{"formula": "IrO2", "sg": "P42/mnm", "case": "Os migration by the vacancy mechanism, on Ir's site, paired with a vacancy of Ir", "xc": "PBEsol on r²SCAN geometries", "remark": "not checked against measurements; activation energies built on it missed their lab check", "3D migration barrier [eV]": 5.12, "highest transition-state energy among the impurity hops, referenced to the ground-state impurity–vacancy complex [eV]": 5.12}
{"formula": "diffusion of the N self-interstitial along the Σ5 (310)[001] symmetric tilt grain boundary in rock-salt TiN", "xc": "RPBE", "remark": "not checked against measurements", "barrier height for diffusive migration along [001] [eV]": 1.89, "barrier height for diffusive migration along [1-30] [eV]": 2.06, "migration barrier along the easiest direction, referenced to bulk [eV]": 1.22, "migration barrier in the easiest direction minus the bulk's, plus the segregation energy [eV]": -2.45}
{"formula": "TiRu", "sg": "Pm-3m", "case": "Zn diffusion via vacancies, on the Ti sublattice, in a pair with one Ti vacancy", "xc": "RPBE on r²SCAN geometries", "remark": "not checked against measurements; an upper bound; activation energies built on it missed their lab check", "3D migration barrier [eV]": 2.47, "highest transition-state energy among the impurity hops, referenced to the ground-state impurity–vacancy complex [eV]": 1.83}
{"formula": "TaSi2", "sg": "P6222", "case": "Ir migration by the interstitial mechanism", "xc": "PBEsol on r²SCAN geometries", "remark": "not checked against measurements", "energy barrier for migration parallel to [100] [eV]": 1.93, "3D migration barrier [eV]": 2.33, "dissolution energy of Ir at the rate-limiting saddle point (reference: bulk iridium) [eV]": 4.67}
{"formula": "diffusion of the pair of substitutional W and a vacancy on Si sites along the (110) twin boundary in MnP-type NiSi", "xc": "RPBE", "remark": "not checked against measurements; a path might leave an antisite behind; may depend on the cell's width", "barrier height for diffusive migration along [001] [eV]": 1.42, "barrier height for diffusive migration along [1-10] [eV]": 1.42, "migration barrier along the easiest direction, referenced to bulk [eV]": 0.26, "migration barrier in the easiest direction minus the bulk's, plus the segregation energy [eV]": -1.40}
{"formula": "diffusion of the interstitial F in bulk CsCl-type RhAl", "xc": "PBEsol", "remark": "not checked against measurements", "barrier to migration [eV]": 0.50}
{"formula": "Ti2N", "sg": "P4_2/mnm", "case": "Cd diffusion via vacancies, on the Ti sublattice, in a pair with one Ti vacancy", "xc": "optB86b-vdW on r²SCAN geometries", "remark": "not checked against measurements; activation energies built on it missed their lab check", "energy barrier for migration parallel to [001] [eV]": 2.46, "upper bound on the 3D migration barrier [eV]": 2.46, "highest transition-state energy among the impurity hops, referenced to the ground-state impurity–vacancy complex [eV]": 0.88}
{"formula": "diffusion of the pair of substitutional Cl and a vacancy on Si sites along the (114)[1-10] symmetric tilt grain boundary in C11b MoSi2", "xc": "r²SCAN", "remark": "not checked against measurements", "barrier height for diffusive migration along [1-10] [eV]": 2.70, "barrier height for diffusive migration along [22-1] [eV]": 4.06, "migration barrier along the easiest direction, referenced to bulk [eV]": 1.18, "migration barrier in the easiest direction minus the bulk's, plus the segregation energy [eV]": -2.04}
{"formula": "Os", "sg": "P6_3/mmc", "case": "Re diffusion via vacancies, on the Os sublattice, in a pair with one Os vacancy", "xc": "optB86b-vdW on r²SCAN geometries", "remark": "not checked against measurements", "Em in the (001) plane [eV]": 3.11, "upper bound on the 3D migration barrier [eV]": 3.23, "highest transition-state energy among the impurity hops, referenced to the ground-state impurity–vacancy complex [eV]": 3.01, "solute–vacancy binding enthalpy at 0 K (positive when the pair is bound) [eV]": -0.03}
{"formula": "Mo", "sg": "Im-3m", "case": "Bi diffusion via vacancies, on the Mo sublattice, in a pair with one Mo vacancy", "xc": "r²SCAN", "remark": "not checked against measurements", "3D migration barrier [eV]": 1.98, "highest transition-state energy among the impurity hops, referenced to the ground-state impurity–vacancy complex [eV]": 0.40, "solute–vacancy binding enthalpy at 0 K (positive when the pair is bound) [eV]": 1.06}
{"formula": "zinc-blende InP", "sg": "F-43m", "case": "Cr migration by the interstitial mechanism, path: the lowest for long-range travel, charge +1", "xc": "PBEsol", "activation barrier for hopping [eV]": 0.83}
{"formula": "Nb2N", "sg": "P-31m", "case": "La diffusion via vacancies, on the Nb sublattice, in a pair with one Nb vacancy", "xc": "r²SCAN", "remark": "not checked against measurements; activation energies built on it missed their lab check", "Em in the (001) plane [eV]": 3.93, "upper bound on the 3D migration barrier [eV]": 4.24, "highest transition-state energy among the impurity hops, referenced to the ground-state impurity–vacancy complex [eV]": 3.93}
{"formula": "RhSi", "sg": "Pnma", "case": "Fe diffusion via vacancies, substitutional on the Rh site, paired with a Rh vacancy, b < a < c setting", "xc": "RPBE on r²SCAN geometries", "remark": "not checked against measurements; an upper bound; activation energies built on it missed their lab check", "energy barrier for migration parallel to [010] [eV]": 2.43, "upper bound on the migration barrier within the (001) plane [eV]": 2.56, "upper bound on the 3D migration barrier [eV]": 2.96, "highest transition-state energy among the impurity hops, referenced to the ground-state impurity–vacancy complex [eV]": 2.37}
{"formula": "GaP", "case": "migration of the Pd interstitial, path: the lowest for long-range travel, charge 0", "xc": "r²SCAN", "remark": "not checked against measurements", "activation barrier for hopping [eV]": 0.40, "pressure derivative of the migration barrier, dE_m/dP [Å3]": 2.9, "rate of change of the diffusion barrier with equibiaxial tensile strain in the (001) plane, lowest value over orientations [meV/%]": -20, "biaxial strain sensitivity of the activation energy for migration, (001) plane, tension positive, signed maximum over orientations [meV/%]": -14, "smallest signed change in migration barrier per unit tensile strain over all orientations, uniaxial stress along [110] [meV/%]": -23, "highest change in migration barrier per unit tensile strain over all orientations, uniaxial stress along [110] [meV/%]": 9}
{"formula": "Pt", "case": "vacancy-assisted diffusion of substitutional Re on Pt sites, path: the lowest for long-range travel", "xc": "PBEsol", "activation barrier for hopping [eV]": 2.92}
{"formula": "TaN", "sg": "P-62m", "case": "migration of the Mo interstitial", "xc": "optB86b-vdW on r²SCAN geometries", "remark": "not checked against measurements; a lower path may be missing", "Em in the (001) plane [eV]": 1.92, "upper bound on the 3D migration barrier [eV]": 2.19}
{"formula": "diffusion of the pair of substitutional S and a vacancy on Ni sites along the coincidence interface of NiAl(110) with two sheets of graphene", "case": "surface cell ratio 9:20, relative rotation 30°, residual graphene strain 0.8% / -1.2%", "xc": "r²SCAN+rVV10", "remark": "the same calculation in r2SCAN missed its lab check; an idealized interface", "barrier height for diffusive migration along [001] [eV]": 2.02}
{"formula": "zinc-blende SiC", "case": "vacancy-assisted diffusion of substitutional As on Si sites, path: the lowest for long-range travel, charge 0", "xc": "HSE06", "remark": "not checked against measurements", "activation barrier for hopping [eV]": 4.90}
{"formula": "diffusion of the pair of substitutional Pd and a vacancy on Ni sites along the Σ5 (310)[001] symmetric tilt grain boundary in CsCl-type NiAl", "xc": "PBEsol", "remark": "not checked against measurements; a lower path may exist", "barrier height for diffusive migration along [001] [eV]": 1.87}
{"formula": "diffusion of the pair of substitutional S and a vacancy on Si sites along the (103)[010] symmetric tilt grain boundary in C11b WSi2", "xc": "RPBE", "remark": "not checked against measurements", "barrier height for diffusive migration along [010] [eV]": 1.69, "barrier height for diffusive migration along [-301] [eV]": 1.94, "migration barrier along the easiest direction, referenced to bulk [eV]": 0.52, "migration barrier in the easiest direction minus the bulk's, plus the segregation energy [eV]": -0.53}
{"formula": "vacancy left by removing one Si atom from the Si-terminated (101) surface of ThSi2-type LaSi2", "case": "ideal truncation of the bulk crystal", "xc": "PBEsol", "remark": "the same calculation in r2SCAN missed its lab check on pure metals' adatoms; its lowest form is 2 × Si vacancy plus Si adatom; a lower form of the defect may exist; may not be converged with the cell's size; another, rearranged cut of this plane is lower; this ideal face wouldn't be stable in equilibrium", "Em∥, migration barrier in the [010] direction [eV]": 1.39, "ΔE_mig (∥ [010], relative to lowest metastable state on path) [eV]": 1.13, "ETS − E(unreconstructed defect) for migration along [010] [eV]": 0.88}
{"formula": "TiB2", "sg": "P6/mmm", "case": "Zr migration by the vacancy mechanism, on Ti's site, paired with a vacancy of Ti", "xc": "r²SCAN", "remark": "not checked against measurements; activation energies built on it missed their lab check", "Em in the (001) plane [eV]": 6.37, "upper bound on the 3D migration barrier [eV]": 11.05, "highest transition-state energy among the impurity hops, referenced to the ground-state impurity–vacancy complex [eV]": 6.37}
{"formula": "NbC", "sg": "Fm-3m", "case": "Ta diffusion via vacancies, on the Nb sublattice, in a pair with one Nb vacancy", "xc": "PBEsol on r²SCAN geometries", "remark": "not checked against measurements; the ideal crystal is unstable in this method; activation energies built on it missed their lab check", "3D migration barrier [eV]": 5.54, "highest transition-state energy among the impurity hops, referenced to the ground-state impurity–vacancy complex [eV]": 5.54}
{"formula": "AlAs", "case": "migration of the Au interstitial, path: the lowest for long-range travel, charge +1", "xc": "r²SCAN", "remark": "not checked against measurements", "activation barrier for hopping [eV]": 0.23}